| compound | symmetry | functional | E<sub>f</sub> [eV per atom] | measured |
|---|---|---|---|---|
| Pb<sub>5</sub>S<sub>2</sub>Se<sub>2</sub>Te | R3m | PBEsol | -0.5 | - |
| Sn<sub>2</sub>AsS | R-3m | MACE-MPA-0 (machine-learned potential) | -0.2 | - |
| AlGa<sub>3</sub>Sb<sub>3</sub>P | R3m | r2SCAN | -0.3 | - |
| In<sub>3</sub>NO<sub>3</sub> | R-3m | PBEsol | -1.1 | - |
| MgHg<sub>4</sub>SeTe<sub>4</sub> | Imm2 | PBEsol | -0.3 | - |
| IrAlCu<sub>6</sub> | P4/mmm | PET-MAD-S 1.6 (machine-learned potential) | 0.0 | - |
| SrY<sub>2</sub>Se<sub>4</sub> | Fd-3m | PBEsol | -1.9 | - |
| SrAl<sub>2</sub>O<sub>4</sub> | C2 | AM05 | -3.0 | SrAl2O4 (α, P21): formation enthalpy = -2338.9 kJ/mol (298 K) |